DFT results

Compound	Case	Theory	Remark	O self-force constant along the softest principal axis [eV/Å²]	Intermediate principal on-site spring constant k_mid of oxygen [eV/Å²]	Maximum principal value of the onsite force-constant tensor Φii of the oxygen atom [eV/Å²]
GaAs	O_As, neutral, 1 unpaired electron, O relaxed off the site	DFT (PBEsol)	rough, as it relaxed to another structure than r2SCAN's; that move may be an artifact of one k-point	3.4	3.4	5.9
4H-SiC	O_i, 4H polytype, charge -2	HSE06 hybrid DFT	-	23.5	23.5	26.9
β-Ga2O3	threefold (two octahedral Ga neighbors) O site	DFT (PBEsol)	-	5.6	13.9	25.0
cubic BAs	O_i, neutral	HSE06 hybrid DFT	from a small supercell, whose images affect the defect strongly; rough, as an atom is too loosely held to be harmonic	1.4	10.5	64.1